Calculated properties

When PdAu (space group #166) (-1.2% uniaxial strain along [1-100]) is calculated with PBE, the ⟨vF⟩ is 4.988 10⁵ m/s, the strain energy per atom is 0.680 meV per atom and the σ (uniaxial, tension positive) is -1.196 GPa.
When Bi₂Te₂S (space group #166) (+2.4% biaxial strain in the (0001) plane) is calculated with PET-OMAD-S+D3(BJ) (machine-learned potential), the lowest optical-branch frequency at the BZ center (negative for an imaginary mode) is 43.82 1/cm.